Simulation summary

| Formula | Space group | System | Theory | Remark | Result |
|---|---|---|---|---|---|
| Ga3AlAs4 | Pmm2 | +3% uniaxial strain along [100] | DFT-PBE | - | energy relative to the unstrained cell 6.316 meV/atom; uniaxial stress, positive in tension 2.829 GPa |
| NbTi5C2N2 | C2 | -2% biaxial strain in the (001) plane | PET-OMat-S (machine-learned potential) | - | energy relative to the unstrained cell 12.94 meV/atom; mean in-plane stress, positive in tension -8.978 GPa |
| ZrO2 | P42/nmc | +1.5% biaxial strain in the (110) plane, other dimensions held | PET-OMAD-S (machine-learned potential) | - | energy relative to the unstrained cell 6.545 meV/atom; mean in-plane stress, positive in tension 6.007 GPa |
| rock-salt PbTe | - | +1.6% biaxial strain in the (111) plane | DFT-PBEsol | - | energy relative to the unstrained cell 3.084 meV/atom; mean in-plane stress, positive in tension 0.955 GPa |
| TiGeO4 | Cmmm | +1% biaxial strain in the (010) plane, other dimensions held | rigid-ion Morse (force field) | - | energy relative to the unstrained cell 4.062 meV/atom; mean in-plane stress, positive in tension 6.395 GPa |
| Mg3As2 | Pn-3m | +2.4% biaxial strain in the (001) plane | DFT (LDA) | - | energy relative to the unstrained cell 8.549 meV/atom; mean in-plane stress, positive in tension 2.453 GPa |
| Ru4GeSi3 | R3 | +1.5% uniaxial strain along [0001] | DFT (r2SCAN) | - | energy relative to the unstrained cell 3.069 meV/atom; uniaxial stress, positive in tension 4.906 GPa |
| HgZn4S5 | R3m | +2.4% shear strain between [0001] and [11-20] | PET-MAD-S 1.6 (machine-learned potential) | - | energy relative to the unstrained cell 0.870 meV/atom; shear stress 0.571 GPa |
| GeSi11C2 | R3m | +2.4% biaxial strain in the (0001) plane | PET-OMat-S (machine-learned potential) | - | energy relative to the unstrained cell 11.75 meV/atom; mean in-plane stress, positive in tension 4.320 GPa |
| InGaPSb | R3m | -1% biaxial strain in the (0001) plane | DFT-PBEsol | - | energy relative to the unstrained cell 2.028 meV/atom; mean in-plane stress, positive in tension -1.158 GPa |
| IrSb3 | Im-3 | -0.8% uniaxial strain along [111] | SevenNet-0 (machine-learned potential) | - | energy relative to the unstrained cell 0.272 meV/atom; uniaxial stress, positive in tension -0.419 GPa |
| HfZrTi2O8 | C222 | +3.6% uniaxial strain along [001], other dimensions held | MACE-MPA-0 (machine-learned potential) | - | energy relative to the unstrained cell 12.70 meV/atom; uniaxial stress, positive in tension 8.320 GPa |
| WMoSe2Te2 | P-6m2 | +2.4% biaxial strain in the (0001) plane | DFT (LDA) | - | energy relative to the unstrained cell 14.37 meV/atom; mean in-plane stress, positive in tension 4.485 GPa |
| Hg2Zn2S3Se | P3m1 | +2.4% biaxial strain in the (11-20) plane | PET-OMat-S (machine-learned potential) | - | energy relative to the unstrained cell 8.023 meV/atom; mean in-plane stress, positive in tension 2.173 GPa |
| HfZr2Nb2O10 | R-3m | -1% biaxial strain in the (0001) plane | DFT-PBE | - | energy relative to the unstrained cell 1.547 meV/atom; mean in-plane stress, positive in tension -2.518 GPa |
| SbVC2 | - | sheet, +2.4% biaxial strain in its plane | DFT-PBE | - | energy relative to the unstrained cell 17.28 meV/atom; mean in-plane stress, positive in tension 4.855 N/m |
| TiVSi4 | Amm2 | -1.2% biaxial strain in the (010) plane | PET-OMat-S (machine-learned potential) | - | energy relative to the unstrained cell 2.798 meV/atom; mean in-plane stress, positive in tension -2.756 GPa |
| Nb2CN | R-3m | +0.5% biaxial strain in the (10-10) plane | SevenNet-0 (machine-learned potential) | - | energy relative to the unstrained cell 0.674 meV/atom; mean in-plane stress, positive in tension 1.914 GPa |
| AlBNAs | P-6m2 | +1% biaxial strain in the (0001) plane, other dimensions held | DFT (LDA) | - | energy relative to the unstrained cell 5.066 meV/atom; mean in-plane stress, positive in tension 5.343 GPa |
| MgZnSe2 | P3m1 | +2.25% uniaxial strain along [0001] | DFT-PBE | - | energy relative to the unstrained cell 2.448 meV/atom; uniaxial stress, positive in tension 1.568 GPa |
| CuPt-ordered InGaSb2 | R3m | +2% uniaxial strain along [0001] | PET-OMAD-S (machine-learned potential) | - | energy relative to the unstrained cell 3.011 meV/atom; uniaxial stress, positive in tension 1.504 GPa |
| NbW2MoSe8 | Pmm2 | -2.25% biaxial strain in the (010) plane | PBE+D3(BJ) | - | energy relative to the unstrained cell 15.03 meV/atom; mean in-plane stress, positive in tension -5.424 GPa |
| CdZn2O3 | P3m1 | -2% biaxial strain in the (0001) plane | DFT-PBE | - | energy relative to the unstrained cell 5.823 meV/atom; mean in-plane stress, positive in tension -3.326 GPa |
| Ga4Al4As7Sb | Pm | -2% uniaxial strain along [001] | PET-OMAD-S (machine-learned potential) | - | energy relative to the unstrained cell 3.247 meV/atom; uniaxial stress, positive in tension -2.208 GPa |
| WTi3CN3 | P3m1 | +0.5% uniaxial strain along [11-20] | GFN1-xTB (tight binding) | - | energy relative to the unstrained cell 0.392 meV/atom; uniaxial stress, positive in tension 2.099 GPa |
| Ba3CdTa2O9 | P-3m1 | +0.75% biaxial strain in the (0001) plane | DFT-PBE | - | energy relative to the unstrained cell 1.122 meV/atom; mean in-plane stress, positive in tension 1.769 GPa |
| ScFeRh | Imma | -3% biaxial strain in the (001) plane | DFT-PBE | doubtful | energy relative to the unstrained cell 19.22 meV/atom |
| Sr3Ni2O5 | Immm | -1.2% biaxial strain in the (100) plane | PET-OMat-S (machine-learned potential) | - | energy relative to the unstrained cell 2.866 meV/atom; mean in-plane stress, positive in tension -2.731 GPa |
| ZnTiO3 | Pna21 | +3% biaxial strain in the (001) plane | rigid-ion Morse (force field) | doubtful | energy relative to the unstrained cell 14.04 meV/atom; mean in-plane stress, positive in tension 6.782 GPa |
| MnFeNi6 | P4/mmm | -1.2% biaxial strain in the (001) plane | PET-OMat-S (machine-learned potential) | - | energy relative to the unstrained cell 2.398 meV/atom; mean in-plane stress, positive in tension -2.947 GPa |
| InGa3As2Sb2 | Pm | -2% biaxial strain in the (001) plane | DFT-PBE | - | energy relative to the unstrained cell 7.710 meV/atom; mean in-plane stress, positive in tension -2.151 GPa |
| cubic SrF2 | - | +2% biaxial strain in the (110) plane | DFT (LDA) | - | energy relative to the unstrained cell 4.689 meV/atom; mean in-plane stress, positive in tension 2.658 GPa |